Calculated properties

## added Pb atom in a-Si3N4, charge state 0, averaged over the lowest-energy site in each cell
DD-PBE0 on r2SCAN geometries results
remark: not checked against measurements; a learned potential made the glass; the guest binds to a flaw of the glass in some cells
solution energy (against a free Pb atom): -0.89 eV

## elemental ruthenium (Ru) [P63/mmc], substitutional Ni
optB86b-vdW on r2SCAN geometries results
remark: not checked against measurements
solution energy (against bulk Ni): 0.40 eV

## niobium(III) nitride (NbN) [P-6m2], Ru-on-Nb substitution, chemical potentials bounded by the elemental phases or spontaneous vacancy formation, competing compounds not considered
r2SCAN results
remark: not checked against measurements
solution energy (Nb-rich, Ru from bulk Ru): 3.82 eV
solution energy (N-rich, Ru from bulk Ru): 1.16 eV

## molybdenum mononitride (MoN) [Pnma], Cu interstitial
optB86b-vdW on r2SCAN geometries results
remark: not checked against measurements; the perfect host can distort, which makes this less sure
solution energy (against bulk Cu): 6.40 eV

## a-Si:H with C_H = 10 at.% (simulation cell: H12Si108), one NH3 molecule, at the minimum-energy site of one simulation cell, centre 2.73 Å from the closest atom of the guest-free glass, closest contact H···H = 1.85 Å
PBE0-D3(BJ) on r2SCAN+rVV10 geometries results
remark: not checked against measurements; a learned potential made the glass; bonds of the glass change
solution energy (from the free gas, negative if bound): -1.26 eV

## zirconium(III) nitride (ZrN) [Fm-3m], Pt interstitial
optB86b-vdW on r2SCAN geometries results
remark: not checked against measurements; it pushes an atom of N off its site
solution energy (against bulk Pt): 8.30 eV

## nickel monoaluminide (NiAl) [Pm-3m], Na-on-Ni substitution
optB86b-vdW on r2SCAN geometries results
remark: not checked against measurements
solution energy (against bulk Na and bulk Ni): 3.23 eV

## added Na atom in a-TaC, inserted into the largest voids, then relaxed, average over sites
PBEsol on r2SCAN geometries results
remark: not checked against measurements; a learned potential made the glass; the glass settled further at some sites
solution energy (against bulk Na): 0.52 eV